Task: estimate the MS-B86bl result for Rb2AgRhCl6 (space group Fm-3m).
Answer: hole effective mass (harmonic mean over directions) 2.821 m₀

Task: estimate the SCAN result for Ag₂Al₂SSe₃ (space group C2) (remark: doubtful).
Answer: hole effective mass (harmonic mean over directions) 0.562 m₀

Task: estimate the vdW-DF-cx result for BaSrZr2O6 (space group Imm2) (remark: doubtful).
Answer: hole effective mass (harmonic mean over directions) 2.323 m₀

Q: What does r2SCAN+D3(BJ)-ATM give for a 2D slab of scandium oxybromide (space group Pmmn) (1 layer)?
A: The hole effective mass (harmonic mean over directions) is 1.118 m₀.

Q: What does MS0 give for CsZnI3 (space group C2/m)?
A: The hole effective mass (harmonic mean over directions) is 0.793 m₀.

Task: estimate the r²SCAN result for Rb₂K₂HClBr₂ (space group P2/m) (remark: doubtful).
Answer: hole effective mass (harmonic mean over directions) 4.309 m₀

Task: estimate the HISS+SOC result for AgTeI (space group C2/m) (remark: doubtful).
Answer: hole effective mass (harmonic mean over directions) 0.271 m₀

Task: estimate the HSE result for Fr₂Pd₃Te₄ (space group Fmmm) (remark: doubtful).
Answer: hole effective mass (harmonic mean over directions) 0.654 m₀

Q: What does HSE give for CdAt₂ (space group Fdd2)?
A: The hole effective mass (harmonic mean over directions) is 0.613 m₀.

Task: estimate the LAK result for Fr4TlBr5 (space group I4) (remark: doubtful).
Answer: hole effective mass (harmonic mean over directions) 2.953 m₀

Q: What does PBEsol+D3 give for Al₂PN (space group Cm) (remark: doubtful)?
A: The hole effective mass (harmonic mean over directions) is 0.664 m₀.

Task: estimate the GGA-PBEsol result for a 2D slab of PbAt₂ (space group R3̄m) (2 layers).
Answer: hole effective mass (harmonic mean over directions) 1.016 m₀

Task: estimate the BEEF-vdW result for Sr₂Ag₄TeS₃ (space group Amm2).
Answer: hole effective mass (harmonic mean over directions) 0.804 m₀

Task: estimate the r²SCAN result for a sheet of SnGeS2Se2 (space group P21/m) (1 layer).
Answer: hole effective mass (harmonic mean over directions) 0.528 m₀

Task: estimate the r²SCAN result for InGaAlAs₃ (space group P3m1).
Answer: hole effective mass (harmonic mean over directions) 0.141 m₀

Task: estimate the r²SCAN result for Cs3K3TeS2Se3 (space group R3).
Answer: hole effective mass (harmonic mean over directions) 3.124 m₀, arithmetic mean of the Voigt and Reuss shear moduli 7.06 GPa, Young's modulus (Voigt–Reuss–Hill average) 18.28 GPa, mixing energy relative to CsKTeSe and CsKSSe in the P3m1 structure 5.614 meV per atom, polycrystalline Poisson's ratio ν (Hill average) 0.295 and polycrystalline P-wave velocity 2.745 km s⁻¹